EV93 predicts that La substituting for Ce in CeIr2Sn2 (space group Cmme) (1 in 6) has a density of states within about 0.4 eV of the Fermi energy of 1.159 states/eV per atom, a near-EF spin polarization of 46.58 %, a net spin magnetization integrated over the cell of 4.318 Bohr magnetons and a maximum local spin moment of 0.782 Bohr magnetons. r2SCAN+rVV10 gives N-site As (As_{N}) (site 3 of 3) in Hf₃ZrN₃ (space group R3m) (1 out of 12) a density of states within about 0.4 eV of the Fermi energy of 0.404 states/eV per atom. GGA-PBEsol gives Mn substituting for Co in TiRhCoIn (space group I-4m2) (1 in 8) a density of states within about 0.4 eV of the Fermi energy of 0.588 states/eV per atom, a near-EF spin polarization of 1.21 %, a net spin magnetization integrated over the cell of 0.859 Bohr magnetons and a maximum local spin moment of 0.987 Bohr magnetons. HSE gives TaW₂Mo₄ (space group I4mm) a density of states within about 0.4 eV of the Fermi energy of 0.333 states/eV per atom.